Computed values

compound; symmetry; case; functional; remark; result
Cu on In's site in free-standing monolayer InSe; -; -; r2SCAN+rVV10; -; equilibrium charge state at midgap 0.00 e
the gas-phase dissociation SnH3Br⁺ → SnH2Br + H⁺; -; -; ωB97M-V//ωB97X-D3(BJ); not checked against measurements; dissociation energy D_0 6.61 eV
a single Ru adatom on hydroxylated α-Al2O3(0001), with 15.3 bridging OH per nm²; -; unreacted with the surface; HSE06+D3(BJ)//r2SCAN+rVV10; "the same calculation in r2SCAN+rVV10 missed its lab check; rests on an intact structure that is metastable against reacting with the surface"; adatom binding energy E_b, free-atom reference (positive = bound) 0.88 eV
polar Pca2₁ orthorhombic ZrO2; -; film orientation (011), biaxial strain +3%, domain state: single, tensor axes: 1 = long axis, 3 = P direction from the fluorite reference; r2SCAN meta-GGA; not checked against measurements; "second-order elastic constant C11 128 GPa; second-order elastic constant C22 331 GPa; second-order elastic constant C33 336 GPa; second-order elastic constant C23 96 GPa; second-order elastic constant C13 13 GPa; second-order elastic constant C12 41 GPa"
bare Ir(111); -; "C atom (bonded to 3 H and Si; one of 3 alike) of intact adsorbed SiMe3(NMe2), coverage 0.98 per nm²"; r2SCAN on r2SCAN+rVV10 geometries; -; "ground-state q_Bader(C) -0.73 e; net Bader charge of the core-ionized carbon atom, core-hole charge included -1.46 e; core-hole-induced increase in the adsorbate's Bader electron count (overestimates CT) 0.35; full span of initial-state C 1s XPS shifts within the set of like atoms (highest − lowest) 0.17 eV"
clean C54-TiSi2(001); -; W atom (bonded to 6 F, and to 2 Si and Ti of the surface) of intact adsorbed WF6, adsorbed at a surface density of 0.64 × 10¹⁴ per cm²; r2SCAN on r2SCAN+rVV10 geometries; "the thin slab distorts; the surface is metastable, as it has a lower form; at best metastable, as a reacted form is lower"; "ground-state q_Bader(W) 2.21 e; net Bader charge of the core-ionized tungsten atom, core-hole charge included 1.77 e; core-hole-induced increase in the adsorbate's Bader electron count (overestimates CT) 1.22"
amorphous indium gallium zinc oxide with an atomic ratio of In:Ga:Zn = 10:1:1; -; "In atom (bonded to 5 O; to 4 O without the defect; 2.90 Å from the defect) at interstitial H (charge -1; as a hydroxyl; nearest metals In at 2.6 Å, In at 2.6 Å, In at 2.8 Å, In at 2.9 Å and In at 3.0 Å)"; r2SCAN meta-GGA; "such values missed their lab check, which had only other elements; a learned potential made the glass; it may ionize in a larger cell; metals trap two of the electrons, and in HSE06 such forms are almost never as stable as charge +1; includes a lasting rearrangement of the glass"; "quadrupole coupling constant C_Q of ¹¹⁵In 101 MHz; EFG asymmetry parameter η 0.41"
hexagonal CdS; -; cobalt at an interstitial site (Co_i); DD-RSH-CAM; -; "d_min(Co–S), q = +2 2.33 Å; d_min(Co–S), q = +1 2.36 Å"
cleavage of hydrogen from surface-bound RuH(PF3), with Ru(PF3) and H both staying adsorbed, on RuAl(100) terminated by aluminum; -; -; rev-vdW-DF2; this method puts whole depositions too far uphill; ΔE_r (each adsorbed species calculated separately) 0.44 eV
gaseous NbCl5(CO); -; -; PBE0-D3(BJ); -; "smallest Nb-Cl interatomic distance, central atom to ligand 2.250 Å; max. Nb-Cl bond length (central atom to ligand) 2.320 Å; d(Nb-C), centre to ligand 2.376 Å; central Nb atomic charge from intrinsic atomic orbitals 1.23 e; Q_Bader of the central Nb 2.47 e"
Al(C2H5)2Cp adsorbed on Al/Sc-terminated Al3Sc(111); -; -; rev-vdW-DF2; this method missed its lab check on binding energies; "adsorption free energy in the harmonic approximation at 200 °C and 10 Pa -0.10 eV; adsorption free energy in the harmonic approximation at 300 °C and 10 Pa 0.22 eV; adsorption free energy in the harmonic approximation at 400 °C and 10 Pa 0.53 eV"
amorphous indium gallium zinc oxide with an atomic ratio of In:Ga:Zn = 1:3:6; -; "Ga atom (bonded to 4 O; 2.36 Å from the defect) at interstitial H (charge +1; as a hydroxyl; nearest metals Ga at 2.4 Å, Zn at 2.6 Å, Zn at 2.7 Å, Zn at 2.8 Å and Ga at 3.2 Å)"; r2SCAN meta-GGA; "such values missed their lab check; a learned potential made the glass"; "⁷¹Ga C_Q 12.0 MHz; EFG asymmetry parameter η 0.80"
(101) surface of α-cristobalite SiO2 with a single-silanol density of 4.9 nm⁻²; -; "C atom (in C6H19HfInN3O2; bonded to 3 H and N; 4.9 Å above the adsorbate-free surface's top heavy atom; one of 5 alike) of the adsorbed product of the step In-O-H* + Hf(NMe2)4 → In-O-Hf(NMe2)3* + HNMe2 (earlier: InMe3 binds at O-H and loses Me as CH4, then H2O replaces the grafted group's Me with OH, releasing CH4 (twice)), adsorbed at a surface density of 0.61 × 10¹⁴ per cm²"; r2SCAN ΔSCF on r2SCAN+rVV10 geometries; "its lab check passed, but had no case like this; the product may have lower forms"; BE(C 1s) relative to E_vac of the surface prior to adsorption (single-line experimental calibration) 291.83 eV
bromine–zirconium neutral-atom pair in isolation; -; zero of energy at infinitely separated atoms, lowest electronic state obtained; scalar-relativistic Hartree-Fock; not checked against measurements; "interatomic potential at 0.7 Å 682.3 eV; interatomic potential at 0.8 Å 426.5 eV; interatomic potential at 0.9 Å 279.1 eV; interatomic potential at 1 Å 186.4 eV; interatomic potential at 1.1 Å 125.8 eV; interatomic potential at 1.2 Å 84.99 eV"
amorphous indium gallium zinc oxide with an atomic ratio of In:Ga:Zn = 5:1:3; -; "H atom (neighbours Zn at 1.72 Å (which has 4 O), In at 1.97 Å (5 O); nearest O at 2.50 and 2.63 Å) at interstitial H (charge -1; as H on metal; nearest metals Zn at 1.7 Å, In at 2.0 Å, In at 3.0 Å, Zn at 3.1 Å and In at 3.5 Å)"; LAK on r2SCAN geometries; "such values missed their lab check, which had only other elements; a learned potential made the glass; usually not the lowest form at this charge"; "²H quadrupolar coupling constant (C_Q) 0.040 MHz; EFG asymmetry parameter η 0.81"
Ag4 cluster on freestanding monolayer MoS2 with one in 16 top S atoms missing; -; lowest-energy 3D or upright configuration; r2SCAN+rVV10; -; "min. d(Ag–Ag), intracluster 2.67 Å; shortest adsorbate–S(surface) distance 2.47 Å; Σq_Bader over the cluster atoms 0.71 e; cluster-projected net spin moment, Hirshfeld scheme 0.1 μB; adhesion energy relative to the free cluster frozen in its supported geometry (positive = bound) 4.49 eV"
tetragonal (P42/nmc) HfO2 with Sm on 12.5% of the cation sites and compensating vacancies on 3.12% of the O sites; -; stress-free, one quasi-random Hf28Sm4O62 cell; r2SCAN+rVV10; "not checked against measurements; the tetragonal cell is distorted, and is tetragonal only on average; nearer to cubic than to tetragonal"; "K_VRH 216 GPa; isotropic aggregate shear modulus, (G_V + G_R)/2 75 GPa"
benzaldehyde adsorbed on TiN(111), with a full layer of O in the places of the next N, and H on one O in three; -; 1.08 intact molecules per nm²; vdW-DF2; "not checked against measurements; an idealized termination; a bond of the surface opens"; adsorption energy, negative when adsorption is favourable -1.23 eV
a-InGaO (In:Ga = 3:1); -; "O atom (bonded to 4 In; 2.63 Å from the defect) at an O vacancy (charge +2; the missing O was bonded to 2 In and 2 Ga; nearest metals In at 2.2 Å, Ga at 2.4 Å, In at 2.5 Å, Ga at 2.6 Å and Ga at 3.4 Å)"; r2SCAN meta-GGA; "not checked against measurements; a learned potential made the glass; includes a lasting rearrangement of the glass; without the cell's charged background, about 0.2 eV higher per unit of positive charge; with the core hole its sign may differ"; "O 1s XPS binding energy shift (initial-state approximation) referenced to the mean of all O sites in the defect-free film 0.16 eV; O 1s BE shift (initial state only, same atom, defective minus pristine) -0.02 eV"
W2C; P-31m, no. 162; Ag in solid solution, rich conditions defined by equilibrium with the elemental solids or by vacancy formation energies falling to zero, other intermetallic or compound phases disregarded; PBEsol on r2SCAN geometries; the same calculation in r2SCAN missed its lab check; "equilibrium activation energy Q for diffusion via W vacancies in the W-rich limit, measured from its lowest-energy site 4.73 eV; C-rich equilibrium activation enthalpy of diffusion via V_W, with its most stable site as the zero of energy 4.63 eV"
interstitial O near the a-Al2O3/a-InGaZnO4 interface; -; 0.5 Å inside a-InGaZnO4 from interface 1, coordinated by 1 O (q = +2) or by 2 Ga and 1 Zn (q = -2); HSE06 hybrid DFT; "one site in one model; this method missed its lab check"; "+2/+1 CTL referenced to the VBM of amorphous InGaZnO4 1.10 eV; trap depth below the conduction band of amorphous InGaZnO4, +2/+1 transition 1.52 eV; +2/+1 CTL referenced to the VBM of amorphous Al2O3 0.71 eV; trap depth below the conduction band of amorphous Al2O3, +2/+1 transition 4.73 eV; +1/0 CTL referenced to the VBM of amorphous InGaZnO4 1.30 eV; trap depth below the conduction band of amorphous InGaZnO4, +1/0 transition 1.32 eV"
InP; -; gallium incorporated on the phosphorus sublattice (GaP), M_tot = 0 μ_B at q = +4, M_tot = 1 μ_B at q = +3, metastable state at q = +3; HISS; "it has rearranged away from the named sites; one charge is never the lowest (negative U); this method missed its lab check"; "transition level (3+/4+) above E_v 0.52 eV; transition level (3+/4+) below E_c 1.21 eV"
Ge; -; fluorine at an interstitial site adjacent to hydrogen at an interstitial site (F_i–H_i), at the experimental lattice parameters, charge state 0, C_3v symmetry; RPBE; the structure may be metastable in r2SCAN; "shortest H–Ge bond length at the defect (64-site supercell, single k-point) 1.568 Å; bond length r(F–Ge) at the defect centre (64-site cell, one-point Brillouin-zone sampling) 1.946 Å"
CoCl2(10-14); -; reaction CoBr* + Cl* + HBr(g) → CoBr2* + HCl(g) at a top Co atom (originally bonded to 5 Cl), 1.49 nm² cell; r2SCAN+rVV10; not checked against measurements; reaction energy of the ligand's uptake -0.12 eV